DFT results

r²SCAN gives germanium (space group Fd-3m) substitutionally doped with boron to 3.4×10²⁰ atoms/cm³ (0.781 atomic percent) (periodic array of neutral dopants, at the undoped r2SCAN lattice, no spin-orbit coupling, conduction band edge taken at L) (remark: not checked against measurements) a Fermi level below the valence band edge (undoped host with as many holes in rigid bands) of 0.214 eV and a density of states at the Fermi level (undoped host with as many holes in rigid bands) of 2.6e+21 per eV per cm³.

LAK on r2SCAN geometries gives 3C-SiC (F-43m) at a substitutional Al doping level of 4.5×10²⁰/cm³ (0.926% of Si sites) (periodic array of neutral dopants, at the undoped r2SCAN lattice, no spin-orbit coupling) (remark: not checked against measurements) a Fermi level below the valence band edge (undoped host with as many holes in rigid bands) of 0.068 eV and a density of states at the Fermi level (undoped host with as many holes in rigid bands) of 9.3e+21 per eV per cm³.

LAK on r2SCAN geometries gives hexagonal SiC (4H, P6₃mc) containing 3.8×10²⁰ B atoms/cm³ in place of 0.781% of the Si atoms (periodic array of neutral dopants, site beside 4 C (hexagonal), at the undoped r2SCAN lattice, site symmetry 3m, no spin-orbit coupling) (remark: not checked against measurements; another form is close in energy, and other methods may prefer it) a Fermi level below the valence band edge (undoped host with as many holes in jellium) of 0.087 eV.

r²SCAN gives c-Ge (Fd-3m) containing 1.4×10²¹ Al atoms per cm³ on lattice sites (3.12 at.%) (periodic array of neutral dopants, at the undoped r2SCAN lattice, no spin-orbit coupling, conduction band edge taken at L) (remark: not checked against measurements) a Fermi level below the valence band edge (undoped host with as many holes in rigid bands) of 0.495 eV and a density of states at the Fermi level (undoped host with as many holes in rigid bands) of 4.8e+21 per eV per cm³.